Q: What does rVV10 give for a sheet of CoCl3 (P-31m) (3 layers)?
A: The VBM depth below vacuum is 6.70 eV.

Task: estimate the HSEsol result for a (11-20) surface slab of ScCuO2 (thickness ≈ 10 Å, In substituted for the outermost Sc).
Answer: VBM depth below vacuum 5.09 eV

Q: What does DFT (PBEsol) give for a (010)-oriented surface of Pb5S2SeTe2 (Imm2, #44) (t_film = 12.4 Å)?
A: The VBM depth below vacuum is 4.49 eV.

Q: What does DFT (PBEsol) give for a (110)-oriented surface of Ag2ClBr (I-42d, #122) (t_film = 4.2 Å)?
A: The VBM depth below vacuum is 6.03 eV.

Task: estimate the r2SCAN meta-GGA result for a (010)-oriented surface of SnGe3Se3Te (Cm, #8) (t_film = 6.1 Å).
Answer: VBM depth below vacuum 5.22 eV

Q: What does HSE12 give for a (100)-oriented surface of Ruddlesden-Popper barium orthostannate (I4/mmm, #139) (t_film = 8.3 Å)?
A: The VBM depth below vacuum is 5.30 eV.

Task: estimate the r2SCAN+D3(BJ) result for a 2D form of Bi2SSeI2 (Pm, #6) (1 ML) (remark: doubtful).
Answer: VBM depth below vacuum 6.33 eV

Q: What does WC give for a (010)-oriented surface of Cs2SnHg2Te4 (C2/m, #12) (t_film = 7.0 Å)?
A: The VBM depth below vacuum is 3.74 eV.